HSEsol run on WO3 in Pcc2 finished: formation energy = -2.14 eV/atom; vs measured: WO3 (P21/c): formation enthalpy = -201.45 kcal/mol (298 K, yellow form)
DFT-r2SCAN run on TlRu₄Sb₉Te₃ in R3 finished: formation energy = -0.29 eV/atom
DFT-r2SCAN run on Zr₇N₆H₂ in R3̄m finished: formation energy = -1.69 eV/atom
DFT-HSE06 run on IrPTe in Pca2₁ finished: formation energy = -0.70 eV/atom
DFT-r2SCAN run on La₂Rh₃Ga₉ intermetallic in Cmcm finished: formation energy = -0.75 eV/atom
DFT-r2SCAN run on Co₆Ni₈CuGa intermetallic in I4/mmm finished: formation energy = -0.02 eV/atom
r2SCAN+rVV10 run on Ta3N2 in R-3m finished: formation energy = -0.98 eV/atom
r2SCAN+U run on NaMoO₂ (sodium molybdenum oxide) in P6₃mc finished: formation energy = -1.94 eV/atom
DFT-r2SCAN run on KHg₄ intermetallic in I4/mmm, ISPIN = 1 finished: formation energy = -0.20 eV/atom; vs measured: KHg4 (phase not stated): formation enthalpy = -90 kJ/mol
HSE06+D3 run on ordered Bi₃Sb₁.₅As₀.₅ in R3m finished: formation energy = 0.01 eV/atom
DFT-r2SCAN run on LuScSbTe in Pmma finished: formation energy = -1.28 eV/atom
r2SCAN+D4 run on CdTm₂O₂Cl₄ in P3̄m1 finished: formation energy = -2.85 eV/atom
DFT-r2SCAN run on Cd₄Hg₂RbCsTe₇ in Cmm2 finished: formation energy = -0.64 eV/atom
DFT-HSE06 run on CuNbO₃ (copper niobium oxide) in R3̄c finished: formation energy = -1.98 eV/atom
r2SCAN+rVV10 run on Hf₄Ga₃N₄Cl₄ in P1̄ finished: formation energy = -1.70 eV/atom
HSE06+D3 run on NaSnN (sodium tin nitride) in R3m finished: formation energy = -0.17 eV/atom